hexagonal F3RbZn (space group P6_3/mmc), valence-band holes; HSE06 + spin-orbit coupling (remark: The holes are so heavy that they may hop rather than move in bands, which the calculation assumes); Seebeck coefficient α for a doping density of 1e+18/cm³ at 600 K 843 uV/K; Seebeck coefficient α for a doping density of 1e+19/cm³ at 600 K 644 uV/K; Seebeck coefficient α for a doping density of 1e+20/cm³ at 600 K 446 uV/K; Seebeck coefficient α for a doping density of 1e+21/cm³ at 600 K 244 uV/K
Mg4B6O12S (space group I-43m), electrons; HSE06 + spin-orbit coupling; Seebeck coefficient α for a doping density of 1e+18/cm³ at 600 K -496 uV/K; Seebeck coefficient α for a doping density of 1e+19/cm³ at 600 K -301 uV/K; Seebeck coefficient α for a doping density of 1e+20/cm³ at 600 K -126 uV/K
rock-salt ClRb, negative charge carriers (e⁻); HSE06 + spin-orbit coupling; Seebeck coefficient α for a doping density of 1e+18/cm³ at 600 K -473 uV/K; Seebeck coefficient α for a doping density of 1e+19/cm³ at 600 K -279 uV/K; Seebeck coefficient α for a doping density of 1e+20/cm³ at 600 K -110 uV/K
Hf2N4Zr (space group Cmcm), valence-band holes; HSE06 + spin-orbit coupling; Seebeck coefficient α for a doping density of 1e+18/cm³ at 600 K 611 uV/K; Seebeck coefficient α for a doping density of 1e+19/cm³ at 600 K 427 uV/K; Seebeck coefficient α for a doping density of 1e+20/cm³ at 600 K 235 uV/K; Seebeck coefficient α for a doping density of 1e+21/cm³ at 600 K 83 uV/K
BaCaGa4O8 (space group Imm2), electrons; HSE06 + spin-orbit coupling; Seebeck coefficient α for a doping density of 1e+18/cm³ at 600 K -456 uV/K; Seebeck coefficient α for a doping density of 1e+19/cm³ at 600 K -262 uV/K; Seebeck coefficient α for a doping density of 1e+20/cm³ at 600 K -99 uV/K
Zn2SnSiP4 (space group I-4), electrons; HSE06 + spin-orbit coupling; Seebeck coefficient α for a doping density of 1e+18/cm³ at 600 K -559 uV/K; Seebeck coefficient α for a doping density of 1e+19/cm³ at 600 K -366 uV/K; Seebeck coefficient α for a doping density of 1e+20/cm³ at 600 K -207 uV/K; Seebeck coefficient α for a doping density of 1e+21/cm³ at 600 K -96 uV/K
CaH4Rb2 (space group I4/mmm), valence-band holes; r²SCAN + spin-orbit coupling; Seebeck coefficient α for a doping density of 1e+18/cm³ at 600 K 778 uV/K; Seebeck coefficient α for a doping density of 1e+19/cm³ at 600 K 579 uV/K; Seebeck coefficient α for a doping density of 1e+20/cm³ at 600 K 381 uV/K; Seebeck coefficient α for a doping density of 1e+21/cm³ at 600 K 184 uV/K
C12H14O16Zn3 (space group P-1), holes; r²SCAN + spin-orbit coupling (remark: The holes are so heavy that they may hop rather than move in bands, which the calculation assumes); Seebeck coefficient α for a doping density of 1e+18/cm³ at 600 K 733 uV/K; Seebeck coefficient α for a doping density of 1e+19/cm³ at 600 K 535 uV/K; Seebeck coefficient α for a doping density of 1e+20/cm³ at 600 K 335 uV/K; Seebeck coefficient α for a doping density of 1e+21/cm³ at 600 K 120 uV/K
CdNa2S4Sn (space group I-4), negative charge carriers (e⁻); r²SCAN + spin-orbit coupling; Seebeck coefficient α for a doping density of 1e+18/cm³ at 600 K -444 uV/K; Seebeck coefficient α for a doping density of 1e+19/cm³ at 600 K -251 uV/K; Seebeck coefficient α for a doping density of 1e+20/cm³ at 600 K -93 uV/K
ordered Mg0.5Cd0.5Te (space group Cm), valence-band holes; HSE06 + spin-orbit coupling; Seebeck coefficient α for a doping density of 1e+18/cm³ at 600 K 599 uV/K; Seebeck coefficient α for a doping density of 1e+19/cm³ at 600 K 402 uV/K; Seebeck coefficient α for a doping density of 1e+20/cm³ at 600 K 213 uV/K; Seebeck coefficient α for a doping density of 1e+21/cm³ at 600 K 70 uV/K
CuInS4Sn (space group Imma), negative charge carriers (e⁻); r²SCAN + spin-orbit coupling (remark: The undoped crystal's own electrons and holes change the coefficient by 10 μV/K or more up to 10¹⁸ per cm³ at 600 K and up to 10¹⁹ at 900 K, and the second set's often at heavier doping and lower temperature too. Those values hang on the gap, and on giving electrons and holes the same relaxation time. r2SCAN usually makes a gap too narrow. HSE06 gives these bands a gap of 1.32 eV); Seebeck coefficient α for a doping density of 1e+18/cm³ at 600 K -535 uV/K; Seebeck coefficient α for a doping density of 1e+19/cm³ at 600 K -367 uV/K; Seebeck coefficient α for a doping density of 1e+20/cm³ at 600 K -187 uV/K; Seebeck coefficient α for a doping density of 1e+21/cm³ at 600 K -53 uV/K
hexagonal H3LaO3, negative charge carriers (e⁻); r²SCAN + spin-orbit coupling; Seebeck coefficient α for a doping density of 1e+18/cm³ at 600 K -525 uV/K; Seebeck coefficient α for a doping density of 1e+19/cm³ at 600 K -328 uV/K; Seebeck coefficient α for a doping density of 1e+20/cm³ at 600 K -149 uV/K; Seebeck coefficient α for a doping density of 1e+21/cm³ at 600 K -39 uV/K